DFT results

## an isolated pair of neutral Sn and Xe atoms, lowest electronic state found, relative to the separate atoms
scalar-relativistic PBE0 results
remark: not checked against measurements
two-body interaction energy at 1.4 Å separation: 66.87 eV
two-body interaction energy at 1.5 Å separation: 47.25 eV
two-body interaction energy at 1.6 Å separation: 33.53 eV
two-body interaction energy at 1.8 Å separation: 16.84 eV
two-body interaction energy at 2 Å separation: 8.331 eV
two-body interaction energy at 2.2 Å separation: 4.004 eV

## an isolated pair of neutral W and Tl atoms, lowest electronic state found, relative to the separate atoms
scalar-relativistic PBE0 results
remark: not checked against measurements; lacks spin-orbit coupling, which matters here
two-body interaction energy at 1.2 Å separation: 140.7 eV
two-body interaction energy at 1.3 Å separation: 93.34 eV
two-body interaction energy at 1.4 Å separation: 62.49 eV
two-body interaction energy at 1.5 Å separation: 41.60 eV
two-body interaction energy at 1.6 Å separation: 27.61 eV
two-body interaction energy at 1.8 Å separation: 11.93 eV

## two-atom system of uncharged Sc and Rh in free space, lowest state found, E(AB) − E(A) − E(B)
scalar-relativistic PBE0 results
remark: not checked against measurements
two-body interaction energy at 0.6 Å separation: 928.2 eV
two-body interaction energy at 0.7 Å separation: 528.6 eV
two-body interaction energy at 0.8 Å separation: 299.5 eV
two-body interaction energy at 0.9 Å separation: 173.9 eV
two-body interaction energy at 1 Å separation: 102.9 eV
two-body interaction energy at 1.1 Å separation: 60.81 eV

## two-atom system of uncharged As and Cd in free space, lowest state found, E(AB) − E(A) − E(B)
scalar-relativistic PBE0 results
remark: not checked against measurements
two-body interaction energy at 2.2 Å separation: 0.612 eV
two-body interaction energy at 2.4 Å separation: -0.004 eV
two-body interaction energy at 2.6 Å separation: -0.261 eV

## two-atom system of uncharged Ar and Mo in free space, lowest state found, E(AB) − E(A) − E(B)
scalar-relativistic Hartree-Fock results
remark: not checked against measurements
two-body interaction energy at 0.6 Å separation: 806.1 eV
two-body interaction energy at 0.7 Å separation: 498.8 eV
two-body interaction energy at 0.8 Å separation: 315.7 eV
two-body interaction energy at 0.9 Å separation: 200.3 eV
two-body interaction energy at 1 Å separation: 130.3 eV
two-body interaction energy at 1.1 Å separation: 87.66 eV

## two-atom system of uncharged Ni and Pt in free space, lowest state found, E(AB) − E(A) − E(B)
scalar-relativistic ωB97M-V results
remark: not checked against measurements
two-body interaction energy at 0.8 Å separation: 431.0 eV
two-body interaction energy at 0.9 Å separation: 255.0 eV

## two-atom system of uncharged C and In in free space, lowest state found, E(AB) − E(A) − E(B)
scalar-relativistic MP2 results
remark: not checked against measurements
two-body interaction energy at 1.6 Å separation: 1.131 eV
two-body interaction energy at 1.8 Å separation: -1.438 eV
two-body interaction energy at 2 Å separation: -2.530 eV

## free pair of neutral tantalum atoms, lowest state found, E(AB) − E(A) − E(B)
scalar-relativistic PBE0 results
remark: not checked against measurements
two-body interaction energy at 0.4 Å separation: 10111.7 eV
two-body interaction energy at 0.45 Å separation: 7047.1 eV
two-body interaction energy at 0.5 Å separation: 4955.9 eV
two-body interaction energy at 0.6 Å separation: 2515.7 eV
two-body interaction energy at 0.7 Å separation: 1342.9 eV
two-body interaction energy at 0.8 Å separation: 753.4 eV